Calculated properties

Formula  Space group  System  Theory  Calculated E_g [eV]
TiPdSi₂ (titanium palladium silicide)  Pmc2₁, No. 26  +1.5% (001) biaxial strain  PBEsol  0.00